{"compound": "EuPdP", "space_group": "P63/mmc", "system": "(11-20) surface, 8.2 Å film", "method": "HSE06", "remark": "doubtful: the cells may be in different spin or electronic states, so their differences needn't come from the stated change", "work function [eV]": 4.01}
{"compound": "K2N2Cl", "space_group": "C2/m", "system": "(010) facet, t_film = 8.4 Å", "method": "r2SCAN", "work function [eV]": 1.46}